DFT results

Hf$_{2}$Ta$_{3}$ (space group #12) was studied in HSE, where its calculated band-gap energy equals 0.00 eV. Within HSE06+D3(BJ), a sheet of GeSeTe (space group Pmm2) (2 layers) (remark: doubtful) is found to have an E$_{vac}$ − E$_{F}$ of 4.65 eV. Within TM, the (001) surface of TaRh (space group P2/m) (4.5 Å film) is found to have a density of states within about 0.2 eV of the Fermi energy of 1.261 states/eV per atom. Mo$_{Sc}$ (site 2 of 2) in Sc$_{6}$PTe$_{3}$Se$_{2}$ (space group #12) (sublattice concentration 1/18) was studied in r²SCAN, where its density of states within about 0.4 eV of the Fermi energy equals 0.480 states/eV per atom. Within HSE, a (110) slab of Ca$_{3}$Mg$_{2}$Al (space group #123) (thickness t = 8.1 Å) is found to have an E$_{vac}$ − E$_{F}$ of 3.22 eV. A (100) slab of Mn$_{2}$Pt$_{5}$Zn (space group #55) (thickness t = 8.1 Å) was studied in GGA-PBEsol, where its E$_{vac}$ − E$_{F}$ equals 4.74 eV. Neutral V$_{Ge}$ in Ti$_{3}$Ta$_{2}$Ge$_{3}$ (space group #193) (32-atom supercell, elemental reference states) was studied in LAK (remark: doubtful: it includes the strain energy of another functional's geometry), where its formation energy equals 3.30 eV. A (100)-cut slab of RbIn$_{4}$I$_{5}$ (approximately 11 Å thick, {310} in cubic notation) was studied in GGA-PBEsol, where its lattice parameter a equals 6.909 Å, its lattice constant b equals 10.92 Å, its avg. NN distance r$_{NN}$ equals 3.261 Å and its thickness t measured between outermost atomic centres equals 9.506 Å. Within r²SCAN, neutral Au$_{Ti}$ in Ti$_{2}$MoAu (space group #225) (32-atom supercell) is found to have an average outward movement of the atoms coordinating the defect site of 0.069 Å and a maximum host-atom displacement Δr$_{max}$ of 0.090 Å. Within GGA-PBEsol, neutral V$_{C}$ (site 2 of 2) in Hf$_{6}$ZrC$_{3}$N$_{4}$ (space group #12) (42-atom supercell, elemental reference states) is found to have a formation energy of 1.37 eV. A (100) slab of CuGaAl (space group #129) (thickness t = 10.2 Å) was studied in HSE, where its calculated band-gap energy equals 0.00 eV. Within r2SCAN+D3(BJ), a sheet of CdI2 (space group P-3m1) (2 layers) is found to have a calculated band-gap energy of 2.81 eV. In experiments on bulk CdI2 (phase not stated), the band gap is 3.5 eV. The (110) surface of CsCl-type LaTl (space group Pm-3m) (8.3 Å film) was studied in HSE, where its E$_{vac}$ − E$_{F}$ equals 3.31 eV. The (100) surface of NbAsO5 (space group P4/n) (6.6 Å film) was studied in HSE, where its EA equals 4.77 eV. Within r2SCAN+rVV10, B$_{N}$ in CN (space group #58) (sublattice concentration 1/16) (remark: doubtful) is found to have a calculated largest spacing between adjacent energy levels near the Fermi level of 2.209 eV. Within GGA-PBEsol, a (110) slab of Cs$_{3}$Au$_{2}$Br (space group #123) (thickness t = 8.9 Å) is found to have an EA of 2.11 eV. Within GGA-PBEsol, Zn substituting for Al in AlN (space group F-43m) (1 in 27) is found to have a substitution energy of 4.50 eV. Within MVS, the (110) surface of BaPtIn2 (space group Cmcm) (8.4 Å film) is found to have an E$_{vac}$ − E$_{F}$ of 3.53 eV. Within r²SCAN, a (100) slab of Nb$_{3}$AsP$_{2}$ (space group #43) (thickness t = 4.8 Å) is found to have an E$_{vac}$ − E$_{F}$ of 4.52 eV. Within rVV10, W$_{Pt}$ (next to 3 Pt and 3 Te) in Pt$_{2}$Te$_{3}$ (space group #12) (sublattice concentration 1/12) is found to have a substitution energy of 1.86 eV. Within r²SCAN, a (100) slab of Y$_{2}$Rh$_{2}$Zn (space group #15) (thickness t = 14.3 Å) is found to have an avg. NN distance r$_{NN}$ of 2.643 Å, a film thickness (nucleus to nucleus) of 12.54 Å and a min. internuclear distance of 2.533 Å. Within HSE, P$_{Se}$ in a sheet of TeSe$_{2}$ (sublattice concentration 1/24) is found to have a calculated largest spacing between adjacent energy levels near the Fermi level of 0.758 eV, a calculated energy gap between occupied and unoccupied states of 0.191 eV, a net magnetic moment of the simulation cell (spin only) of 1 Bohr magnetons and a largest on-site spin moment of 0.116 Bohr magnetons. Within GGA-PBEsol, Nb$_{2}$MoSi$_{2}$ (space group #127) is found to have a heat of formation of -0.62 eV per atom. Neutral In$_{Sc}$ in ScCo$_{2}$In (space group #123) (32-atom supercell, elemental reference states) was studied in HSE (remark: doubtful: it includes the strain energy of another functional's geometry), where its formation energy equals 1.35 eV. A neutral Rh vacancy (11-fold site) in HfRh6SiP3 (space group P-6) (33-atom cell) was studied in r2SCAN+SOC, where its density of states within about 0.4 eV of the Fermi energy equals 0.438 states/eV per atom. Within r²SCAN, K substituting for Cs (10-fold site) in CsPH (space group P1) (1 in 12) is found to have a substitution energy of 0.22 eV. Within GGA-PBEsol, a (100)-cut slab of Rh$_{3}$Sn$_{4}$ (thickness ≈ 12 Å) is found to have a lattice parameter a of 4.080 Å, a lattice constant b of 5.365 Å, an avg. NN distance r$_{NN}$ of 2.625 Å and a thickness t measured between outermost atomic centres of 11.12 Å. A (110) slab of Zr$_{5}$C$_{2}$N$_{3}$ (space group #139) (thickness t = 6.9 Å) was studied in SOGGA (remark: doubtful: it includes the strain energy of another functional's geometry), where its E$_{surf}$ equals 1.74 J/m^2. Within RPA@PBEsol, VCoNi2 (space group P4/mmm) (remark: doubtful: it includes the strain energy of another functional's geometry) is found to have an alloy formation enthalpy from the Pm-3m parent compounds VCo$_{3}$ and VNi$_{3}$ of -16.92 meV per atom. Within r²SCAN, a (100) slab of NiZrGeAs (space group #129) (thickness t = 7.4 Å) is found to have a density of states within about 0.2 eV of the Fermi energy of 0.759 states/eV per atom. Within HSE, P substituting for Se (site 2 of 2) in Y4InSe3 (space group I4/mmm) (1 in 15) is found to have a substitution energy of 0.26 eV. Within r²SCAN, Pb$_{Sn}$ in PdAgSn$_{4}$ (space group #123) (sublattice concentration 1/16) is found to have a lattice parameter a of 4.661 Å, a c lattice constant of 6.698 Å, an average bond length at the dopant site (10 nearest neighbors) of 3.169 Å and a relative change in volume per atom of 0.677 %.